Simulation summary

- KGaGeSe₂S₂ [C2]: optB88-vdW energy of mixing from KGaGeS4 and KGaGeSe4 in the I-4 structure 2.565 meV/atom